Calculated properties

1. Ti₂SiGe (P2₁/m, no. 11), (010) slab, 9.1 Å thick: DFT (LDA) WF 4.05 eV